According to vdW-DF-cx, P incorporated on the Te sublattice (PTe) in monoclinic PtSeTe in #11 (dopant: P, 25%) has an electronic DOS in a window of about ±0.4 eV centered on the Fermi energy of 0.271 states/eV per atom.
According to WC, the (100) face of monoclinic CoInNiSb in #4 (14.6 Å thick layer) (remark: doubtful: it includes the strain energy of another functional's geometry) has a surface energy per unit area of 0.87 J/m².